Relaxed structures from a DFT study of these cases:
- an O vacancy with added F near the interface of amorphous Al2O3 on SnO(001)
- an O vacancy near the interface of amorphous Al2O3 on SnO(001)

They can include metastable forms and reference structures, such as a clean host or a free molecule. Learned potentials proposed many of the starting structures, and made any amorphous part.

A periodic cell (Al50O122Sn48, charge +1, net moment 1 μB), relaxed in r2SCAN+rVV10:
220
Lattice="10.7281 0 0 0 10.7281 0 0 0 28.4067" pbc="T T T"
Sn 9.979 4.788 1.638
Sn 7.179 7.439 1.642
Sn 1.813 2.049 1.712
Sn 7.145 2.017 1.659
Sn 4.546 4.674 1.661
Sn 9.785 10.152 1.653
Sn 1.861 7.47 1.875
Sn 4.365 10.026 1.863
O 8.585 3.431 2.719
O 5.736 0.64 2.849
O 5.925 6.01 2.804
O 8.61 6.115 2.787
O 0.386 0.775 2.861
O 8.406 0.769 2.934
O 5.897 3.325 2.904
O 3.217 3.369 2.912
O 0.529 3.456 2.909
O 0.575 6.148 2.932
O 3.244 6.051 2.851
O 5.781 8.684 2.892
O 0.407 8.838 2.855
O 8.465 8.801 2.867
O 3.047 0.699 2.989
O 3.081 8.707 3.168
Sn 7.271 4.719 3.925
Sn 4.502 2.035 4.041
Sn 9.826 2.114 3.974
Sn 1.884 4.72 4.032
Sn 9.834 7.459 3.985
Sn 7.133 10.095 4.014
Sn 4.563 7.316 4.061
Sn 1.68 10.149 4.095
Sn 1.834 1.999 6.486
Sn 7.194 1.991 6.479
Sn 4.576 4.657 6.481
Sn 9.939 4.692 6.468
Sn 1.852 7.364 6.482
Sn 7.218 7.361 6.477
Sn 4.474 10.027 6.49
Sn 9.831 10.054 6.484
O 5.811 0.635 7.616
O 0.448 0.666 7.619
O 3.222 3.322 7.624
O 8.589 3.343 7.592
O 3.24 6.004 7.607
O 5.925 6 7.64
O 8.602 6.028 7.611
O 0.458 8.713 7.605
O 5.831 8.685 7.619
O 3.129 0.642 7.653
O 8.488 0.665 7.666
O 0.535 3.35 7.655
O 5.907 3.318 7.673
O 0.561 6.029 7.653
O 3.15 8.686 7.68
O 8.512 8.706 7.667
Sn 4.519 1.976 8.784
Sn 9.88 2.003 8.77
Sn 1.895 4.675 8.771
Sn 7.265 4.671 8.77
Sn 4.539 7.337 8.774
Sn 9.9 7.363 8.774
Sn 1.791 10.037 8.78
Sn 7.156 10.035 8.785
Sn 1.864 1.898 11.23
Sn 9.975 4.55 11.213
Sn 4.671 4.612 11.229
Sn 1.935 7.312 11.206
Sn 7.211 1.936 11.301
Sn 7.197 7.322 11.251
Sn 4.485 10.004 11.297
Sn 9.827 10.025 11.255
O 3.3 3.248 12.271
O 0.619 5.95 12.342
O 3.311 5.964 12.302
O 8.659 5.951 12.311
O 0.461 8.623 12.337
O 0.447 0.581 12.364
O 5.807 0.614 12.432
O 0.596 3.252 12.402
O 8.637 3.267 12.384
O 5.984 5.973 12.435
O 5.845 8.664 12.402
O 3.119 0.591 12.459
O 8.477 0.568 12.452
O 5.957 3.3 12.486
O 3.152 8.638 12.456
O 8.532 8.609 12.481
Sn 9.941 7.259 13.332
Sn 1.997 4.577 13.464
Sn 4.516 1.967 13.615
Sn 9.931 1.952 13.611
Sn 7.315 4.621 13.597
Sn 4.55 7.283 13.587
Sn 1.786 9.986 13.585
Sn 7.151 9.994 13.613
O 10.49 4.658 15.498
Al 10.403 6.609 15.884
O 1.521 6.341 16.047
Al 1.356 4.595 16.448
O 2.51 3.403 16.748
O 0.059 8.245 16.662
O 8.921 6.074 16.851
Al 9.5 4.391 16.955
Al 1.882 7.805 16.99
O 0.517 1.468 17.146
O 8.826 0.022 17.349
O 8.563 2.968 17.282
O 3.397 0.621 17.64
Al 2.126 1.94 17.566
Al 3.689 9.559 17.565
O 5.79 3.949 17.724
Al 9.798 9.283 17.707
Al 9.65 1.545 17.759
O 0.255 4.682 17.943
O 8.237 8.491 17.958
O 5.532 9.359 17.957
Al 7.263 10.178 18.213
Al 7.034 2.907 18.335
Al 8.3 6.797 18.344
O 4.19 6.909 18.463
O 6.682 1.204 18.681
O 1.634 7.083 18.655
O 6.681 6.55 18.856
Al 5.526 7.879 18.983
Al 5.825 4.997 19.099
O 10.686 9.329 19.229
Al 0.441 5.828 19.326
O 2.895 9.519 19.28
O 9.47 1.763 19.431
Al 3.294 0.52 19.457
O 2.281 1.99 19.456
O 9.378 6.094 19.551
Al 3.201 6.137 19.651
O 7.159 3.993 19.814
Al 1.566 8.443 19.96
O 7.461 9.998 19.964
O 1.89 4.928 20.084
O 4.567 5.162 20.387
Al 6.483 0.739 20.468
O 4.595 0.61 20.599
Al 2.078 3.246 20.719
O 5.633 8.3 20.726
O 0.461 7.063 20.783
Al 10.129 9.629 20.895
Al 9.908 2.075 21
O 2.9 7.316 21.02
O 6.266 2.259 21.447
Al 9.368 6.53 21.364
O 8.957 8.356 21.42
O 1.157 9.491 21.378
Al 7.21 8.995 21.498
O 0.592 2.958 21.571
Al 7.246 3.831 21.61
O 3.56 3.12 21.714
O 9.955 0.452 21.768
O 8.831 3.115 21.936
O 7.796 5.729 21.901
Al 4.378 7.872 21.891
Al 4.636 1.764 21.959
Al 1.395 6.301 22.13
O 6.813 10.645 22.142
Al 4.301 4.793 22.199
O 10.512 5.468 22.422
O 4.91 6.448 22.733
O 2.586 5.18 22.895
O 3.715 9.168 22.93
Al 1.924 9.272 22.908
Al 10.075 3.821 23.026
O 5.953 4.271 23.021
Al 6.661 6.315 23.138
O 6.867 8.194 23.082
O 1.421 7.633 23.361
Al 10.462 0.591 23.478
O 4.35 1.019 23.536
Al 7.365 0.574 23.629
O 1.257 10.539 23.9
O 10.509 2.26 23.981
O 8.949 10.667 24.135
O 7.25 2.221 24.173
Al 4.615 9.927 24.301
O 9.067 4.329 24.437
Al 2.612 4.731 24.641
Al 5.815 3.297 24.692
O 3.949 3.585 24.65
O 6.378 10.335 24.822
O 7.088 6.572 24.853
Al 6.887 8.391 24.887
Al 3.689 1.758 25.089
Al 1.409 7.307 25.068
O 5.072 8.348 25.226
O 1.031 4.235 25.258
Al 8.321 2.926 25.507
O 2.871 6.322 25.467
O 10.631 6.632 25.607
O 3.548 10.535 25.602
O 2.062 1.766 25.729
Al 0.447 2.469 25.654
Al 10.04 4.949 25.79
Al 1.622 10.672 25.836
O 5.243 1.957 25.896
O 1.383 8.833 25.853
Al 9.074 10.552 25.926
O 6.905 3.97 25.951
O 8.44 8.813 26.04
O 10.655 0.55 26.098
Al 4.291 7.147 26.305
Al 6.276 0.663 26.412
O 7.976 1.122 26.446
Al 7.013 5.664 26.365
O 9.806 3.252 26.535
Al 9.529 7.504 26.749
O 8.69 5.931 26.939
O 5.522 6.207 27.046
Al 3.852 9.922 27.336
O 3.389 8.178 27.446
Al 1.561 8.644 27.647
O 5.487 10.426 27.586
O 2.122 10.353 27.716
O 10.627 8.127 27.962

A periodic cell (Al50O122Sn48, charge +1, net moment 1 μB), relaxed in r2SCAN+rVV10:
220
Lattice="10.7281 0 0 0 10.7281 0 0 0 28.4067" pbc="T T T"
Sn 7.179 1.958 1.724
Sn 4.586 4.616 1.723
Sn 10.001 4.727 1.698
Sn 7.206 7.368 1.705
Sn 9.796 10.107 1.715
Sn 1.843 2.009 1.764
Sn 1.876 7.422 1.887
Sn 4.386 9.978 1.9
O 8.62 3.365 2.786
O 8.638 6.05 2.85
O 5.762 0.578 2.894
O 0.412 0.727 2.9
O 5.956 5.947 2.876
O 3.271 6.006 2.876
O 5.793 8.624 2.919
O 8.479 8.734 2.916
O 0.423 8.788 2.888
O 3.074 0.649 3.029
O 8.434 0.703 3.002
O 3.256 3.323 2.965
O 5.935 3.262 2.966
O 0.563 3.41 2.964
O 0.603 6.099 2.967
O 3.1 8.662 3.184
Sn 9.862 2.057 4.039
Sn 7.303 4.656 3.997
Sn 9.868 7.403 4.036
Sn 4.53 1.975 4.097
Sn 1.918 4.682 4.078
Sn 4.575 7.266 4.103
Sn 7.147 10.028 4.068
Sn 1.706 10.092 4.134
Sn 9.983 4.623 6.54
Sn 7.258 7.292 6.547
Sn 1.872 1.935 6.559
Sn 7.231 1.92 6.553
Sn 4.619 4.594 6.552
Sn 1.895 7.303 6.553
Sn 4.506 9.963 6.563
Sn 9.866 9.986 6.556
O 0.483 0.6 7.684
O 3.161 0.58 7.727
O 5.843 0.567 7.687
O 8.521 0.592 7.738
O 0.578 3.283 7.729
O 3.265 3.26 7.69
O 5.948 3.25 7.742
O 8.631 3.271 7.659
O 3.286 5.944 7.674
O 5.97 5.931 7.71
O 0.608 5.963 7.719
O 8.647 5.957 7.679
O 0.495 8.647 7.673
O 5.867 8.617 7.68
O 8.55 8.633 7.738
O 3.188 8.624 7.757
Sn 9.919 1.933 8.844
Sn 1.94 4.611 8.844
Sn 7.309 4.601 8.84
Sn 4.583 7.272 8.849
Sn 9.943 7.293 8.845
Sn 4.557 1.912 8.858
Sn 1.826 9.972 8.856
Sn 7.191 9.963 8.859
Sn 1.909 1.815 11.339
Sn 4.715 4.535 11.312
Sn 10.044 4.467 11.278
Sn 2.004 7.246 11.305
Sn 7.26 7.248 11.326
Sn 9.882 9.939 11.342
Sn 7.245 1.845 11.372
Sn 4.514 9.928 11.412
O 3.342 3.179 12.36
O 8.686 3.178 12.425
O 0.698 5.859 12.401
O 3.381 5.89 12.404
O 8.729 5.863 12.365
O 0.521 8.542 12.404
O 0.472 0.51 12.458
O 5.844 0.533 12.527
O 8.511 0.484 12.531
O 0.64 3.175 12.502
O 6.008 3.224 12.548
O 6.057 5.892 12.502
O 5.898 8.582 12.484
O 3.155 0.52 12.582
O 8.586 8.525 12.563
O 3.211 8.558 12.591
Sn 10.01 7.165 13.413
Sn 2.044 4.504 13.564
Sn 7.382 4.539 13.646
Sn 4.566 1.9 13.716
Sn 9.958 1.87 13.68
Sn 4.621 7.197 13.68
Sn 1.822 9.901 13.725
Sn 7.203 9.906 13.694
O 10.591 4.679 15.634
Al 10.532 6.66 15.991
O 1.668 6.336 16.226
O 10.62 8.313 16.522
Al 1.396 4.608 16.642
O 8.931 6.09 16.89
Al 9.531 4.428 17.041
O 2.618 3.573 17.139
O 3.362 0.761 17.168
O 0.519 1.725 17.234
Al 2.631 7.532 17.157
O 8.794 0.085 17.285
Al 3.722 9.848 17.41
O 8.612 3.003 17.492
Al 2.212 1.965 17.635
Al 9.746 9.303 17.581
O 5.792 4.01 17.673
Al 9.666 1.545 17.818
O 8.167 8.572 17.986
O 5.549 9.473 17.954
O 0.226 4.743 18.087
Al 7.238 10.249 18.154
Al 6.978 2.949 18.322
Al 8.253 6.863 18.322
O 4.058 6.953 18.324
O 6.635 1.251 18.687
O 1.638 7.17 18.692
O 6.587 6.611 18.762
Al 5.447 7.954 18.882
O 2.822 9.575 18.985
Al 5.807 5.031 19.061
O 10.569 9.459 19.186
Al 0.406 5.969 19.37
O 9.512 1.285 19.544
O 2.253 1.872 19.549
O 9.35 6.253 19.57
Al 3.142 6.226 19.679
O 7.121 4.046 19.799
Al 1.399 8.652 19.84
Al 2.876 0.254 20.048
O 7.589 10.15 19.961
O 1.845 5.045 20.168
O 4.543 5.261 20.323
Al 9.42 10.102 20.423
Al 6.362 0.794 20.453
O 5.607 8.387 20.641
O 4.49 0.587 20.685
Al 2.066 3.296 20.657
O 0.457 7.315 20.79
Al 9.933 2.049 21.015
O 2.945 7.388 21.031
O 1.782 9.974 21.132
O 8.847 8.496 21.309
O 6.204 2.312 21.404
Al 9.344 6.714 21.35
O 0.568 3.027 21.494
Al 7.137 9.02 21.509
Al 7.227 3.883 21.589
O 3.537 3.212 21.676
O 9.983 0.426 21.785
O 8.825 3.154 21.83
O 7.8 5.811 21.884
Al 4.409 7.937 21.893
Al 4.585 1.84 21.966
Al 1.425 6.436 22.058
O 6.769 10.689 22.103
Al 4.278 4.874 22.163
O 10.525 5.578 22.315
O 4.929 6.496 22.699
Al 2.019 9.441 22.781
Al 10.082 3.906 22.917
O 2.583 5.295 22.873
O 5.944 4.324 22.977
O 3.793 9.224 22.953
Al 6.664 6.354 23.13
O 6.802 8.248 23.074
O 1.424 7.822 23.248
Al 10.447 0.592 23.487
O 4.321 1.108 23.542
Al 7.331 0.619 23.601
O 1.288 10.607 23.845
O 10.493 2.307 23.888
O 7.231 2.28 24.106
O 8.903 10.705 24.108
O 9.066 4.397 24.327
Al 4.613 9.986 24.34
O 3.936 3.671 24.628
Al 2.603 4.83 24.605
Al 5.799 3.359 24.659
O 7.091 6.635 24.834
O 6.36 10.405 24.813
Al 6.873 8.446 24.89
Al 1.392 7.435 24.957
Al 3.674 1.841 25.091
O 1.017 4.307 25.177
O 5.076 8.413 25.254
Al 8.322 2.993 25.42
O 2.841 6.432 25.409
O 10.613 6.722 25.476
Al 0.435 2.545 25.561
O 3.541 10.613 25.615
O 2.041 1.838 25.704
Al 10.031 5.027 25.69
Al 1.619 0.008 25.81
O 1.372 8.914 25.82
O 5.237 2.041 25.878
O 6.917 4.035 25.882
Al 9.044 10.61 25.897
O 10.636 0.603 25.994
O 8.425 8.868 26.02
Al 7.01 5.717 26.342
Al 4.268 7.205 26.297
Al 6.263 0.747 26.414
O 7.964 1.194 26.407
O 9.796 3.322 26.435
Al 9.541 7.553 26.686
O 8.711 5.976 26.864
O 5.499 6.233 26.999
O 3.373 8.239 27.437
Al 3.835 9.991 27.361
Al 1.553 8.69 27.607
O 5.468 10.515 27.584
O 2.094 10.406 27.703
O 10.642 8.132 27.91

A periodic cell (Al50O122Sn48), relaxed in r2SCAN+rVV10:
220
Lattice="10.7281 0 0 0 10.7281 0 0 0 28.4067" pbc="T T T"
Sn 10.013 4.79 1.632
Sn 7.189 7.431 1.633
Sn 7.146 2.012 1.654
Sn 1.813 2.066 1.712
Sn 4.58 4.663 1.653
Sn 9.753 10.167 1.655
Sn 1.858 7.487 1.865
Sn 4.333 10.03 1.863
O 8.613 3.425 2.675
O 5.71 0.63 2.82
O 0.362 0.791 2.83
O 5.958 5.997 2.795
O 3.27 6.067 2.787
O 8.643 6.113 2.757
O 5.752 8.674 2.84
O 0.386 8.852 2.825
O 8.382 0.765 2.937
O 5.927 3.311 2.908
O 3.246 3.377 2.89
O 0.557 3.471 2.915
O 0.605 6.162 2.924
O 8.441 8.795 2.858
O 3.022 0.705 2.977
O 3.062 8.716 3.157
Sn 7.306 4.711 3.917
Sn 4.506 2.032 4.041
Sn 9.824 2.123 3.973
Sn 1.919 4.737 4.026
Sn 4.569 7.309 4.041
Sn 9.838 7.463 3.979
Sn 7.104 10.086 4.008
Sn 1.653 10.159 4.09
Sn 1.838 1.996 6.506
Sn 7.2 1.976 6.5
Sn 4.625 4.638 6.5
Sn 9.988 4.687 6.49
Sn 7.245 7.346 6.496
Sn 1.88 7.361 6.502
Sn 4.456 10.005 6.507
Sn 9.813 10.049 6.504
O 5.789 0.61 7.618
O 0.428 0.665 7.623
O 3.257 3.309 7.627
O 8.624 3.333 7.585
O 3.292 5.993 7.606
O 8.655 6.019 7.624
O 0.457 8.712 7.604
O 5.828 8.661 7.617
O 3.106 0.629 7.671
O 8.467 0.654 7.702
O 0.57 3.348 7.7
O 5.94 3.294 7.719
O 0.616 6.029 7.682
O 5.978 5.976 7.664
O 3.15 8.671 7.73
O 8.512 8.693 7.702
Sn 4.525 1.954 8.799
Sn 9.885 1.996 8.789
Sn 1.945 4.67 8.79
Sn 7.314 4.654 8.787
Sn 4.569 7.316 8.792
Sn 9.929 7.356 8.792
Sn 1.776 10.03 8.797
Sn 7.14 10.017 8.802
Sn 10.025 4.537 11.232
Sn 1.985 7.298 11.237
Sn 1.869 1.875 11.254
Sn 7.218 1.904 11.325
Sn 4.719 4.577 11.254
Sn 7.255 7.299 11.287
Sn 4.49 9.963 11.329
Sn 9.835 10 11.293
O 3.325 3.22 12.293
O 3.378 5.932 12.333
O 8.728 5.93 12.348
O 0.435 0.571 12.408
O 8.665 3.247 12.384
O 0.696 5.932 12.372
O 0.498 8.615 12.356
O 5.874 8.624 12.438
O 3.112 0.562 12.479
O 5.8 0.573 12.464
O 8.47 0.551 12.502
O 0.623 3.24 12.455
O 5.982 3.26 12.544
O 6.051 5.937 12.469
O 3.187 8.6 12.537
O 8.565 8.589 12.55
Sn 10.005 7.236 13.38
Sn 2.042 4.556 13.483
Sn 4.524 1.928 13.63
Sn 9.935 1.934 13.627
Sn 7.369 4.59 13.615
Sn 4.601 7.243 13.611
Sn 1.795 9.963 13.629
Sn 7.163 9.963 13.65
O 10.581 4.727 15.523
Al 10.524 6.701 15.954
O 1.684 6.35 16.167
Al 1.401 4.611 16.481
O 10.66 8.308 16.586
O 2.594 3.499 16.904
Al 9.528 4.426 16.925
O 8.941 6.092 16.85
O 0.544 1.572 17.138
Al 2.604 7.476 17.181
O 8.59 2.995 17.272
O 8.838 0.047 17.379
Al 3.74 9.696 17.502
Al 2.139 2.013 17.618
O 3.416 0.71 17.67
O 5.801 3.912 17.723
Al 9.777 9.271 17.682
Al 9.676 1.571 17.752
O 0.254 4.696 17.968
O 8.186 8.516 18.009
O 5.538 9.399 17.967
Al 7.287 10.194 18.236
Al 7.074 2.9 18.322
Al 8.261 6.806 18.31
O 4.06 6.912 18.333
O 6.689 1.214 18.692
O 1.657 7.063 18.695
O 6.598 6.533 18.755
Al 5.476 7.883 18.916
Al 5.844 4.946 19.095
O 10.655 9.33 19.226
O 2.875 9.54 19.231
Al 0.401 5.847 19.33
O 9.497 1.802 19.426
Al 3.261 0.529 19.482
O 2.242 1.988 19.508
O 9.332 6.126 19.551
Al 3.151 6.13 19.678
O 7.175 3.991 19.817
Al 1.523 8.48 19.913
O 7.476 10.036 19.994
O 1.85 4.936 20.14
O 4.557 5.198 20.338
Al 6.467 0.755 20.473
O 4.576 0.619 20.605
O 5.61 8.285 20.665
Al 2.05 3.252 20.758
O 0.437 7.08 20.777
Al 10.1 9.634 20.888
Al 9.9 2.077 21.009
O 2.905 7.337 21.004
O 6.25 2.273 21.445
Al 9.343 6.543 21.36
O 8.933 8.364 21.436
O 1.145 9.508 21.357
Al 7.187 9.005 21.487
O 0.579 2.952 21.621
Al 7.241 3.836 21.618
O 3.566 3.142 21.701
O 9.931 0.453 21.77
O 8.82 3.119 21.936
O 7.771 5.734 21.89
Al 4.377 7.893 21.878
Al 4.624 1.772 21.967
Al 1.37 6.301 22.116
O 6.756 10.647 22.149
Al 4.286 4.806 22.189
O 10.488 5.471 22.409
O 4.891 6.454 22.703
O 2.57 5.185 22.883
O 3.7 9.183 22.913
Al 1.906 9.276 22.889
Al 10.066 3.82 23.03
O 5.933 4.284 23.013
Al 6.636 6.314 23.127
O 6.814 8.196 23.056
O 1.405 7.636 23.343
Al 10.435 0.58 23.487
O 4.32 1.029 23.536
Al 7.336 0.569 23.631
O 1.239 10.537 23.887
O 10.458 2.249 23.99
O 8.917 10.649 24.124
O 7.22 2.223 24.153
Al 4.585 9.928 24.306
O 9.04 4.332 24.423
O 3.925 3.584 24.644
Al 2.587 4.731 24.632
Al 5.789 3.295 24.691
O 7.073 6.578 24.832
O 6.349 10.333 24.817
Al 6.855 8.393 24.873
Al 3.665 1.752 25.097
Al 1.382 7.311 25.055
O 0.999 4.229 25.224
O 5.041 8.339 25.194
Al 8.301 2.921 25.49
O 2.841 6.321 25.451
O 10.601 6.631 25.578
O 3.53 10.543 25.609
O 2.034 1.766 25.723
Al 0.418 2.462 25.652
Al 10.008 4.951 25.782
O 1.367 8.83 25.844
Al 1.604 10.664 25.844
O 5.223 1.959 25.893
O 6.887 3.97 25.933
Al 9.048 10.541 25.921
O 8.406 8.806 26.02
O 10.63 0.541 26.075
Al 6.99 5.664 26.347
Al 4.26 7.154 26.29
Al 6.256 0.664 26.413
O 7.957 1.125 26.417
O 9.781 3.253 26.522
Al 9.5 7.5 26.732
O 8.669 5.923 26.911
O 5.492 6.2 27.004
O 3.37 8.182 27.428
Al 3.829 9.929 27.376
O 5.48 10.408 27.567
Al 1.537 8.634 27.653
O 2.086 10.351 27.702
O 10.596 8.127 27.929

A periodic cell (Al50O122Sn48, charge +1, net moment 1 μB), relaxed in r2SCAN+rVV10:
220
Lattice="10.7281 0 0 0 10.7281 0 0 0 28.4067" pbc="T T T"
Sn 7.179 1.932 1.718
Sn 4.585 4.583 1.717
Sn 9.999 4.705 1.691
Sn 7.208 7.343 1.699
Sn 9.799 10.085 1.703
Sn 1.843 1.98 1.753
Sn 1.882 7.387 1.873
Sn 4.394 9.943 1.891
O 8.618 3.346 2.78
O 8.638 6.03 2.849
O 5.766 0.548 2.891
O 0.414 0.703 2.897
O 5.956 5.917 2.866
O 3.273 5.968 2.875
O 5.801 8.593 2.923
O 8.486 8.715 2.908
O 0.429 8.764 2.873
O 3.077 0.615 3.017
O 8.435 0.683 3
O 5.931 3.232 2.964
O 3.253 3.288 2.961
O 0.56 3.385 2.954
O 0.603 6.074 2.964
O 3.105 8.625 3.179
Sn 9.863 2.034 4.03
Sn 7.301 4.63 3.99
Sn 9.874 7.382 4.026
Sn 4.528 1.942 4.088
Sn 1.917 4.652 4.071
Sn 4.577 7.234 4.096
Sn 7.153 10.003 4.062
Sn 1.71 10.061 4.121
Sn 1.868 1.908 6.543
Sn 7.228 1.892 6.539
Sn 4.616 4.559 6.538
Sn 9.98 4.601 6.526
Sn 1.896 7.275 6.539
Sn 7.26 7.263 6.533
Sn 4.508 9.928 6.548
Sn 9.866 9.964 6.54
O 8.626 3.249 7.644
O 3.159 0.547 7.706
O 5.842 0.532 7.674
O 0.481 0.578 7.674
O 8.519 0.57 7.727
O 3.26 3.226 7.681
O 5.943 3.215 7.734
O 0.573 3.262 7.714
O 0.606 5.941 7.708
O 3.284 5.91 7.66
O 5.97 5.896 7.694
O 8.647 5.934 7.672
O 0.498 8.626 7.658
O 3.19 8.59 7.747
O 5.869 8.582 7.671
O 8.552 8.611 7.723
Sn 4.553 1.876 8.843
Sn 9.915 1.911 8.829
Sn 1.937 4.584 8.829
Sn 7.307 4.572 8.827
Sn 4.583 7.237 8.834
Sn 9.944 7.271 8.831
Sn 1.827 9.945 8.839
Sn 7.192 9.934 8.843
Sn 1.896 1.8 11.308
Sn 4.716 4.497 11.306
Sn 10.037 4.457 11.272
Sn 2.003 7.217 11.289
Sn 7.263 7.211 11.32
Sn 9.873 9.923 11.324
Sn 7.24 1.819 11.361
Sn 4.517 9.879 11.379
O 0.465 0.502 12.435
O 3.335 3.141 12.355
O 8.676 3.163 12.415
O 8.732 5.847 12.377
O 0.698 5.85 12.4
O 3.381 5.854 12.384
O 0.522 8.535 12.388
O 3.148 0.483 12.519
O 5.835 0.488 12.502
O 8.504 0.467 12.523
O 0.633 3.167 12.489
O 6.058 5.845 12.494
O 5.899 8.537 12.475
O 8.588 8.508 12.549
O 5.994 3.173 12.565
O 3.211 8.523 12.577
Sn 10.015 7.158 13.411
Sn 2.041 4.482 13.554
Sn 4.55 1.843 13.675
Sn 9.955 1.854 13.665
Sn 7.379 4.507 13.65
Sn 4.618 7.161 13.668
Sn 1.82 9.883 13.684
Sn 7.199 9.875 13.68
O 10.61 4.696 15.634
Al 10.551 6.675 15.995
O 1.695 6.352 16.219
O 10.658 8.328 16.524
Al 1.421 4.622 16.629
O 8.957 6.104 16.9
Al 9.555 4.44 17.046
O 2.631 3.556 17.107
O 0.532 1.717 17.249
Al 2.628 7.537 17.194
O 8.823 0.088 17.296
O 8.63 3.017 17.492
Al 3.773 9.814 17.488
Al 9.781 9.308 17.596
O 5.797 4.012 17.669
O 3.324 0.735 17.839
Al 9.674 1.555 17.836
Al 2.152 2.054 17.799
O 8.201 8.576 17.999
O 5.585 9.465 17.96
O 0.256 4.74 18.087
Al 7.274 10.248 18.17
Al 6.994 2.962 18.323
O 4.066 6.925 18.312
Al 8.262 6.867 18.334
O 6.663 1.259 18.674
O 1.638 7.14 18.699
O 6.592 6.618 18.759
Al 5.439 7.949 18.902
Al 5.804 5.038 19.057
O 2.95 9.365 19.055
O 10.607 9.472 19.189
Al 0.407 5.965 19.385
O 9.538 1.318 19.561
O 9.355 6.243 19.58
O 2.144 1.972 19.658
Al 3.139 6.219 19.687
Al 2.954 0.308 19.79
O 7.125 4.06 19.795
Al 1.444 8.643 19.876
O 7.615 10.171 19.97
O 1.831 5.055 20.207
O 4.546 5.265 20.329
Al 6.368 0.817 20.445
Al 9.455 10.113 20.434
O 4.502 0.625 20.624
O 5.621 8.393 20.648
Al 2.038 3.341 20.784
O 0.456 7.327 20.79
Al 9.939 2.072 21.047
O 2.94 7.381 21.041
O 1.815 10.033 21.062
O 8.86 8.512 21.31
O 6.196 2.334 21.404
Al 9.347 6.73 21.36
Al 7.148 9.041 21.513
O 0.538 3.076 21.608
Al 7.219 3.901 21.59
O 3.544 3.238 21.727
O 9.985 0.445 21.802
O 8.812 3.176 21.839
Al 4.569 1.834 21.942
O 7.796 5.833 21.88
Al 4.403 7.959 21.889
Al 1.424 6.466 22.067
O 6.758 10.709 22.1
Al 4.286 4.895 22.184
O 10.518 5.616 22.341
O 4.929 6.523 22.704
Al 2.029 9.513 22.718
Al 10.068 3.934 22.933
O 2.576 5.318 22.881
O 3.797 9.254 22.936
O 5.953 4.354 22.987
Al 6.667 6.374 23.133
O 6.817 8.269 23.078
O 1.432 7.881 23.225
Al 10.435 0.607 23.509
O 4.317 1.121 23.533
Al 7.325 0.637 23.599
O 1.293 10.643 23.828
O 10.426 2.318 23.934
O 7.23 2.298 24.11
O 8.89 10.706 24.112
O 9.056 4.433 24.339
Al 4.609 10.009 24.327
O 3.935 3.7 24.632
Al 2.596 4.853 24.611
Al 5.801 3.38 24.661
O 7.088 6.656 24.838
O 6.354 10.425 24.814
Al 1.389 7.476 24.93
Al 6.871 8.467 24.891
Al 3.67 1.865 25.077
O 1.01 4.323 25.177
O 5.072 8.435 25.25
Al 8.33 3.014 25.414
O 2.831 6.462 25.4
O 10.618 6.75 25.469
Al 0.424 2.565 25.574
O 3.536 10.633 25.606
O 2.035 1.86 25.694
Al 10.031 5.055 25.697
Al 1.618 0.031 25.792
O 1.363 8.943 25.811
O 5.231 2.06 25.872
O 6.92 4.051 25.889
Al 9.037 10.626 25.9
O 10.633 0.612 25.995
O 8.421 8.886 26.032
Al 7.01 5.735 26.343
Al 4.264 7.224 26.287
Al 6.258 0.769 26.41
O 7.961 1.211 26.412
O 9.793 3.352 26.451
Al 9.546 7.576 26.684
O 8.713 6.002 26.866
O 5.494 6.252 26.996
Al 3.832 10.01 27.343
O 3.367 8.258 27.428
Al 1.553 8.713 27.589
O 5.458 10.544 27.586
O 2.096 10.426 27.701
O 10.648 8.148 27.914
